First-principles data

rock salt-type AlN:Mg,Ge (12.5% Mg, 12.5% Ge, relative to all cations), stress-free, one quasi-random Al36Mg6Ge6N48 cell by r2SCAN+rVV10 -> effective coordination number of N 5.9, mean bond distance of N to its bonded neighbours 2.036 angstrom
nonpolar layered hexagonal Al0.67Sc0.33N with its layers held flat and silicon substituting for 2.08% of the cations and carbon for 2.08% of the anions, stress-free, one quasi-random Al31Sc16SiCN47 cell by r2SCAN+rVV10 -> effective coordination number of N 4.5, mean bond distance of N to its bonded neighbours 2.008 angstrom, effective coordination number of C 4.1, mean bond distance of C to its bonded neighbours 2.002 angstrom
layered hexagonal AlN alloyed with Be and Ti (8.33% and 8.33% of the cation sublattice, respectively), flat layers imposed, stress-free, one quasi-random Al40Be4Ti4N48 cell by r2SCAN+rVV10 -> effective coordination number of N 4.5, mean bond distance of N to its bonded neighbours 1.934 angstrom
layered hexagonal AlN alloyed with Ca and Hf (8.33% and 8.33% of the cation sublattice, respectively), flat layers imposed, clamped to the wurtzite phase's (0001) plane at +1% biaxial strain, one quasi-random Al40Ca4Hf4N48 cell by r2SCAN+rVV10 -> effective coordination number of N 3.5, mean bond distance of N to its bonded neighbours 1.884 angstrom